DFT results

clean Si-Co-Si trilayer-terminated CoSi2(111), reacted SiH3Cl (split into SiH3 (on Co and Si) and Cl (on Co and Si)), coverage 0.91 per nm² / r²SCAN on r²SCAN+rVV10 geometries (remark: other products may be lower) / work function with the adsorbate: 4.92 eV
bare β-Si3N4(0001), surface Si atom (bonded to 3 N, and to N of the adsorbate; 0.1 Å below the adsorbate-free surface's top heavy atom) beside the adsorbed product of the step SiMe3(NMe2) → SiMe3* + NMe2*, coverage 0.67 per nm² / r²SCAN ΔSCF on r²SCAN+rVV10 geometries (remark: its lab check passed, but had no case like this; the surface is metastable, as it has a lower form; the product may have lower forms) / core-level Si 2p3/2 binding energy (from the vacuum level of the adsorbate-free surface, calibrated to one measured line): 107.20 eV / core-level Si 2p3/2 binding-energy shift (relative to the substrate's own line): 0.39 eV / initial-state part of the Si 2p3/2 shift (relative to the substrate's own line): 0.33 eV / final-state (screening) part of the Si 2p3/2 shift (relative to the substrate's own line): 0.06 eV
Pt2Al3 in P-3m1, No. 164, O_i / LAK + defect scattering theory (remark: not checked against measurements) / residual resistivity in the dilute limit (averaged over directions): 28.4 μΩ cm per at.%
an isolated pair of neutral Sc and Ru atoms, lowest electronic state found, the interaction energy over the bare nuclei's repulsion / scalar-relativistic r²SCAN (remark: not checked against measurements) / screening function (1.2 Å apart): 0.00299 / screening function (1.3 Å apart): 0.00168 / screening function (1.4 Å apart): 0.000774 / screening function (1.5 Å apart): 0.000176 / screening function (1.6 Å apart): -0.000197 / screening function (1.8 Å apart): -0.000514
Si2N2O in Cmc21, vacancy of O, net spin 0 μB at charge 0 and 1 μB at charge -1 / HISS (remark: such values missed their lab check) / emission width at 0 K (hole capture at charge -1): 0.69 eV
otherwise bare Si(001)-2×1 with one Ga atom paired with the first atom in its dimer, reaction Cl* + H* → HCl(g) (recombinative desorption) at neighbouring atoms of two dimers in one row (Si-Cl and Si-H), 2.36 nm² cell / r²SCAN+rVV10 (remark: not checked against measurements) / reaction energy (to the separated products): 2.88 eV / reaction energy (to the adsorbed products, before desorption): 2.47 eV / desorption energy of the gaseous product: 0.42 eV
SO2 adsorbed on the α-cristobalite SiO2 (101) surface (4.9 single silanols nm⁻²), coverage 0.61 per nm², intact / r²SCAN+rVV10 (remark: this method missed its lab check) / adsorption energy (negative if bound): -0.54 eV
clean Mo(110), Br atom (bonded to Hf, and to Mo of the surface; one of 2 alike) of intact adsorbed HfBr4, coverage 0.89 per nm² / PBEsol ΔSCF on r²SCAN+rVV10 geometries (remark: not checked against measurements; partly dissociated, with a bond stretched by over 18%) / core-level Br 3d5/2 binding-energy shift (relative to Br bonded to Hf in gaseous HfBr4, after adding the adsorbate-free surface's work function): -1.92 eV
single adatom of Cu on Ru(0001) with one quarter of its top-layer sites taken by Si / transition-state theory on r²SCAN+rVV10 with PBEsol's prefactor (remark: not checked against measurements; the slab's magnetism may be an artefact; the added element's arrangement is assumed) / rate per path of hopping in the easiest direction (25 °C): 2.5e+09 s⁻¹ / rate per path of hopping in the easiest direction (100 °C): 9.6e+09 s⁻¹ / rate per path of hopping in the easiest direction (250 °C): 4.5e+10 s⁻¹
gaseous C2H3Cl⁺, doublet, cation of: chloroethylene / ωB97X-D3(BJ) / Hirshfeld charge on the CH2 group: 0.41 e / Hirshfeld charge on the CH group: 0.26 e / Hirshfeld charge on the Cl atom: 0.33 e / Hirshfeld spin population on the CH2 group: 0.49 / Hirshfeld spin population on the CH group: 0.22 / Hirshfeld spin population on the Cl atom: 0.29
a-Al2O3 with an OH site density of 7.2 sites/nm², WF6 adsorbed on a full inhibitor layer of acetic acid (bound by AcOH + OH* → C2H3O2* + H2O; 5.4 per nm²), less one molecule per cell,, 1.11 nm² cell / ωB97M-V//r²SCAN+rVV10 (remark: not checked against measurements; one patch of a glass that a learned potential made; the reference layer relaxed to a lower form; the slab has a lower form) / molecular adsorption energy (negative if bound): -0.56 eV
one Ru atom on defect-free freestanding single-layer 1H-MoS2, where it lands, in a periodic sheet of 81 atoms / HSE06+rVV10 on r²SCAN+rVV10 geometries / highest filled level relative to the vacuum (on the atom's side): -5.48 eV / lowest empty level relative to the vacuum (on the atom's side): -4.22 eV